YCu4In [F-43m], (311) surface by r2SCAN -> γ_surf 1.53 J/m2
CdHg2Te3 [Cc, #9], (22-1) facet by r²SCAN+rVV10 -> γ_surf 0.34 J/m2
OsScB2 [Pnma, #62], (100) facet by r2SCAN -> γ_surf 2.71 J/m2
OsIr3 [Pm-3m], (110) surface by r2SCAN -> γ_surf 3.16 J/m2
ordered Hg0.5Zn0.5Te0.25S0.75 [C2, #5], (101) facet by r²SCAN+rVV10 -> γ_surf 0.42 J/m2
IrMnBr6 [C2/m, #12], (100) facet by r2SCAN -> γ_surf 0.04 J/m2
CsCl-type HgMn, (221) facet by r2SCAN -> γ_surf 0.93 J/m2
pyrochlore Y2Hf2O7 [Fd-3m], (211) surface by r2SCAN -> γ_surf 1.83 J/m2
AgCsTe3 [C2/c, #15], (001) facet by r²SCAN+rVV10 -> γ_surf 0.25 J/m2
Hf3N [R-3c, #167], (11-23) facet by r2SCAN -> γ_surf 2.07 J/m2
CoFe7 [Im-3m, #229], (110) facet by r2SCAN -> γ_surf 2.56 J/m2
Cd5Ca2 [Ibam, #72], (110) facet by r2SCAN -> γ_surf 0.60 J/m2